| Compound | Symmetry | Method | Remark | Enthalpy of mixing ΔH_mix from the P-62m end members Pt2Si and Ni2Si [meV atom⁻¹] |
|---|---|---|---|---|
| Ni2Pt4Si3 | Amm2 | MACE-MPA-0 (machine-learned potential) | doubtful: the cell and its end members may not have kept one structure | 28.41 |